Simulation summary

At the r²SCAN+rVV10 level, KNi2TeO6 (space group #40) shows a site magnetic moment (max.) of 1.62 Bohr magnetons, a spontaneous magnetization of 0.00 T and an energy by which FM order is favored over the best competing order of -3 meV per magnetic atom.
According to r2SCAN, intermetallic Zr2Fe3Zn (space group #194) has a site magnetic moment (max.) of 2.46 Bohr magnetons, a spontaneous magnetization of 0.00 T, an unsigned degree of spin polarisation at E_F of 0.0 % and an energy by which FM order is favored over the best competing order of -62 meV per magnetic atom.
According to r2SCAN, potassium rhodium oxide (K9Rh2O9) (space group #1) has a site magnetic moment (max.) of 1.64 Bohr magnetons and a spontaneous magnetization of 0.22 T.
According to r²SCAN+U, Co3Ru2Br12 (space group P31m) (remark: the magnetic order is undecided) has a site magnetic moment (max.) of 2.67 Bohr magnetons, a spontaneous magnetization of 0.17 T, an unsigned degree of spin polarisation at E_F of 100 % and an energy by which FM order is favored over the best competing order of -1 meV per magnetic atom.